Simulation summary

1. La2Ti3O9 (space group C2/m): r2SCAN volume per atom 12.5 Å^3/atom